formula	space group	theory	result
tetragonal Pb2InI5	I4/mcm	HSE06	computed least direct gap 2.45 eV
monoclinic Y(OH)2Cl	P21/m	HSE06	computed least direct gap 6.20 eV
double perovskite Cs2NaMoCl6	-	PBE	computed least direct gap 1.77 eV
monoclinic SrCuCrF7	C2/c	HSE06	computed least direct gap 4.27 eV; density 3.90 g/cm³
cubic AlTaO4	F-43m	HSE06	computed least direct gap 6.44 eV
monoclinic NaAuO2	C2/m	HSE06	computed least direct gap 3.42 eV
monoclinic KCr3S5	P21/m	PBE	computed least direct gap 1.00 eV
cubic ThPdSn	F-43m	HSE06	computed least direct gap 0.76 eV